Calculated properties

an extra K atom in amorphous Al2SiO5, charge +1, Fermi level at mid-gap, mean over cells' lowest sites | HSE06 on r2SCAN geometries (remark: not checked against measurements; a learned potential made the glass) | solution energy relative to a free K atom -3.22 eV
dissociation of adsorbed Al(CH₃)ClF into adsorbed Al(CH₃)Cl and an adsorbed F atom on Al-terminated γ-TiAl(110) | rev-vdW-DF2 | r(Al···F) of the scissile bond in the transition structure 3.22 Å | TS imaginary mode frequency with a frozen slab (absolute value) 112 1/cm | net charge on the adsorbate at the saddle point (Bader partitioning) -1.49 e | zero-point energy contribution to the forward activation barrier -0.02 eV